Simulation summary

With r²SCAN+rVV10, we obtain for CdAl4Sb4S (R3m) an average volume per atom of 28.4 Å³ per atom.
Calculations on MoCu3 (Pmm2) with r²SCAN+rVV10 yield a density of states within about 0.2 eV of the Fermi energy of 0.566 states/eV per atom and a ⟨vF⟩ of 3.256 10⁵ m/s.
With WC, we obtain for CuV2O6 (P-1) (uniaxial strain ε = -0.5% along [001]) a total magnetic moment per atom of 0.11 μ_B/atom.
With DFT-r2SCAN, we obtain for Ba2IrZnN (P4/mmm) (-1% uniaxial strain along [110]) a mean lateral strain ε_lat of 0.355 %.
Calculations on In2GaBP3Sb (Amm2) with DFT-PBEsol yield a heat of formation of -0.04 eV per atom.
Calculations on CaCrO4 (I41/amd) with HSE06+BSE yield a binding energy of the lowest Q = 0 exciton of 2.199 eV and a spectral position of the lowest-energy bright exciton of 2.006 eV.
Calculations on Mg4HgO5 (I4/m) with DFT-r2SCAN yield a lowest optical-branch frequency at the BZ center (negative for an imaginary mode) of 100.5 cm⁻¹, a lattice thermal conductivity (κxx + κyy + κzz)/3 at room temperature of 3.650 W/m·K, a lattice thermal conductivity κ⊥ (normal to c) at room temperature of 3.852 W/m·K, a lattice contribution to the c-axis thermal conductivity at room temperature of 3.245 W/m·K and an average lattice thermal conductivity of the isotopically pure crystal at room temperature of 3.678 W/m·K.
With DFT-HSE06, we obtain for Sr2Nb2O7 (C2/m) a length of lattice vector a of 6.942 angstrom, a unit-cell edge length b of 10.26 angstrom, a lattice parameter c of 5.615 angstrom, a crystallographic density Dx of 4.018 g/cm³, a mean nearest-neighbour distance of 1.956 angstrom and a β angle of the conventional unit cell of 102.1 degrees. Measurements on Sr2Nb2O7 (Cmc21) find a density of 5.206 g/cm³ (from XRD lattice parameters).
Calculations on GeSe2 (C2221) with DFT-PBEsol (remark: doubtful) yield a mean high-frequency relative permittivity of 8.841 and a static refractive index n(0) averaged over directions of 2.973. Experiment gives GeSe2 (phase not stated) a refractive index of 2.65 (at 589 nm, least principal value).
Calculations on In2AsPSe6Te2 (P1) with DFT-PBEsol (remark: without LO-TO splitting) yield a highest Γ-point phonon frequency of 402 cm⁻¹.
Calculations on Ag4Cd2Si2SeS7 (Pm) with DFT-PBEsol yield a bulk modulus K of 65 GPa.
With DFT-r2SCAN, we obtain for LiAg3HfSe4 (P-43m) a lowest optical-branch frequency at the BZ center (negative for an imaginary mode) of 30.03 cm⁻¹, a mean high-frequency relative permittivity of 5.444, a static refractive index n(0) averaged over directions of 2.333 and a birefringence Δn (ne − no) of 0.000.
Calculations on AgAuSn (F-43m) with DFT-HSE06 yield a second-order elastic constant C44 of 10.63 GPa, a VRH Poisson's ratio of 0.452, a longitudinal sound velocity vl (polycrystalline) of 2.911 km/s, an isotropic aggregate VS of 0.865 km/s and a ΘD (elastic) of 104.0 K.
With DFT-PBEsol, we obtain for Pd5Ag3 (Cmmm) (uniaxial strain ε = -0.8% along [010]) a lowest optical-branch frequency at the BZ center (negative for an imaginary mode) of 92.19 cm⁻¹.
Calculations on Zn2PtAg (P4/mmm) with r²SCAN-L yield an average volume per atom of 15.3 Å³ per atom.
With DFT-r2SCAN, we obtain for ZrAuCuIn (F-43m) (at the lattice parameters of ZrIrCuIn) a mean nearest-neighbour distance of 2.802 angstrom and a ⟨d⟩ from the Au site to its 8 NNs of 2.802 angstrom.